Simulation summary

Formula & System & Functional & Remark & E_m of the substitutional Ir–Rh vacancy pair along [-101] [eV] & E_m of the substitutional Ir–Rh vacancy pair along [1-21] [eV] \\
\hline
Ir diffusion along the coincidence interface of Rh(111) with Ti-terminated TiN(111) & matched at 16:13 surface cells, rotated by 13.9°, TiN strained by -0.4% and -0.4% & DFT-r2SCAN & this method missed its lab check; an idealized interface; metastable, as the host can rebuild around the defect & 2.00 & 2.00 \\